Measurements on ZnSnO3 (phase not stated) find a band gap of 3.5 eV (1e+20 carriers per cm³). According to HSE06+D3(BJ), a sheet of ZnSnO3 (space group R3m) (1 layer) has a calculated band gap of 0.30 eV.
According to DFT-LDA, the Pd-Ag-Sn compound Pd₅AgSn₃ (space group P6₃/mcm) has a calculated band gap of 0.00 eV.
At the HSEsol level, Fe2Hf3Si4 (space group C2/m) shows a calculated band gap of 0.00 eV.
At the HSE06 hybrid DFT level, the (010) surface plane of Cu₂SiS₂Se (space group Imm2) (22.0 Å thin film) shows a calculated band gap of 1.40 eV.
At the DFT (PBEsol) level, the (010) surface plane of Ti₃Ir₂CuGaAl₂ (space group Amm2) (18.6 Å thin film) shows a calculated band gap of 0.00 eV.
According to BEEF-vdW, the (101̄0) surface plane of Ba-Ga compound BaGa₅ (space group P6/mmm) (7.9 Å thin film) has a calculated band gap of 0.00 eV.
Experiment gives bulk Mn3Ge (phase not stated) a band gap of 0 eV (a metal, no gap). According to DFT (PBEsol), the (311) surface of Mn3Ge (space group Pm-3m) (4.3 Å film) (remark: doubtful) has a calculated band gap of 0.00 eV.
According to HSE06 hybrid DFT, the Ni-Co-Pt compound Ni₂Co₈Pt (space group C2/m) has a calculated band gap of 0.00 eV.
At the MS1 level, the (11-20) surface of PbSnSSe (space group R3m) (4.2 Å film) (remark: doubtful: the cells may differ in a second way, such as a distortion that only some of them made, so their differences needn't come from the stated change) shows a calculated band gap of 1.45 eV.
According to HSE06 hybrid DFT, the (110) surface plane of Zr-Nb-Bi compound Zr₂NbBi (space group P4/mmm) (12.9 Å thin film) has a calculated band gap of 0.00 eV.
According to HSE06 hybrid DFT, the (112̄0) surface plane of Y₂PTe (space group P6₃/mmc) (6.1 Å thin film) has a calculated band gap of 0.00 eV.
At the HSE06 hybrid DFT level, the (100) surface plane of titanium rhodium silicide (Ti₂RhSi₂) (space group P4/mbm) (9.1 Å thin film) shows a calculated band gap of 0.00 eV.
At the r2SCAN meta-GGA level, Sr2ScO3Cl (space group P4/nmm) shows a calculated band gap of 4.57 eV.
At the HSE06 hybrid DFT level, the (001) surface plane of Zr-Ta-Ru compound ZrTa₅Ru₆ (space group P2/m) (6.8 Å thin film) shows a calculated band gap of 0.00 eV.
According to HSE06 hybrid DFT, the (100) surface of Pt3Ni (space group I4/mmm) (7.7 Å film) has a calculated band gap of 0.00 eV.
According to TASK, the (100) surface plane of ordered In₀.₈Al₀.₂N (space group I4̄m2) (3.4 Å thin film) (remark: doubtful: the cells may differ in a second way, such as a distortion that only some of them made, so their differences needn't come from the stated change) has a calculated band gap of 1.83 eV.
At the DFT (PBEsol) level, the (110) surface plane of Au-Ag compound Au₄Ag (space group C2/m) (6.9 Å thin film) shows a calculated band gap of 0.00 eV.
According to HSE06 hybrid DFT, the Rb-Li-Ag-Bi compound Rb₃LiAg₂Bi₂ (space group Pm) has a calculated band gap of 1.02 eV.
According to r2SCAN meta-GGA, the (110) surface plane of Ir-Ni-Zn compound IrNi₄Zn₅ (space group P4/mmm) (8.3 Å thin film) has a calculated band gap of 0.00 eV.
According to vdW-DF2, RuGeSi (space group P4/nmm) has a calculated band gap of 0.00 eV.
According to HSE06 hybrid DFT, barium strontium copper arsenide (BaSr₂Cu₃As₃) (space group R32) (remark: doubtful) has a calculated band gap of 0.21 eV.
At the HSE06 hybrid DFT level, the (110) surface plane of Hf-Ti-Ni compound Hf₂TiNi (space group P4/mmm) (11.0 Å thin film) shows a calculated band gap of 0.00 eV.
According to HSE06 hybrid DFT, the Cr-Pt compound CrPt₅ (space group P4/mmm) has a calculated band gap of 0.00 eV.
At the DFT-LDA level, a sheet of Ca2HgI4 (space group R-3m) (2 layers) shows a calculated band gap of 3.10 eV.
According to DFT (PBEsol), the (101) surface plane of Ru-Rh-Al compound RuRh₄Al₅ (space group P4/mmm) (5.8 Å thin film) has a calculated band gap of 0.00 eV.
At the vdW-DF-cx level, SrMoO4 (space group Cmcm) shows a calculated band gap of 4.17 eV.
At the HSE06 hybrid DFT level, the (110) surface plane of indium gallium aluminum antimonide (InGaAlSb₃) (space group Amm2) (8.2 Å thin film) shows a calculated band gap of 0.00 eV.
According to r2SCAN+SOC, the (100) surface plane of La-Pt-Au-Al compound LaPtAuAl₂ (space group P4/nmm) (4.4 Å thin film) has a calculated band gap of 0.00 eV.
At the rVV10 level, a sheet of SrTl2O2 (space group R-3m) (3 layers) shows a calculated band gap of 1.74 eV.
According to MS-B86bl, Pd2Au4In3 (space group C2/c) has a calculated band gap of 0.00 eV.
At the r2SCAN+SOC level, the (101̄0) surface plane of Y-Zr-Zn compound Y₂ZrZn₃ (space group P3̄m1) (12.6 Å thin film) shows a calculated band gap of 0.00 eV.
According to HSEsol+SOC, a (101̄0)-oriented film of hafnium aluminum boride (Hf₂AlB₆) (~9 Å thick ({11-20} of the parent hexagonal lattice), outermost Hf replaced by Zr) has a calculated band gap of 0.00 eV.